At the LDA level, ZnSnS2 in P4mm, no. 99 shows a ΔH_f of -0.48 eV per atom.
According to PBE, InGaAl2O6 in R3 has a ΔH_f of -2.29 eV per atom.
According to optB88-vdW, ScB3N4 in Imm2, no. 44 has a ΔH_f of -0.64 eV per atom.
According to PBEsol, cubic rubidium lead bromide in Pm-3m, no. 221 has a ΔH_f of -1.35 eV per atom.
According to PBE, Mo2AlC MAX phase in P63/mmc, no. 194 has a ΔH_f of -0.21 eV per atom.
According to WC, SrTl in Pm-3m, no. 221 has a ΔH_f of -0.56 eV per atom.
At the PBE level, BaSrZrTiO6 in P42/m, no. 84 (remark: doubtful: it includes the strain energy of another functional's geometry) shows a ΔH_f of -3.18 eV per atom.
At the PET-MAD-S 1.6 (machine-learned potential) level, TaMo2N3 in P-3m1, no. 164 shows a ΔH_f of -0.71 eV per atom.
At the PBE level, Dy3Cr2B2C3 in I4/mmm, no. 139 shows a ΔH_f of -0.21 eV per atom.
According to PBE, Hf2N2S in Immm, no. 71 has a ΔH_f of -1.84 eV per atom.
According to PBE, CuSiSb2 in P4/mmm, no. 123 has a ΔH_f of 0.48 eV per atom.
According to PBE+D3(BJ), WMoS3Te in P3m1, no. 156 has a ΔH_f of -0.76 eV per atom.